Computed values

Q: What does r²SCAN+rVV10 give for H2 adsorbed on pristine Cu(100) (1.01 nm² of surface per supercell)?
A: The shortest distance from the molecule's H to the surface's Cu is 1.81 Å, the elongation of the molecule's most stretched H-H bond on adsorption is 6 % and the net Bader charge of the adsorbed molecule is -0.02 e.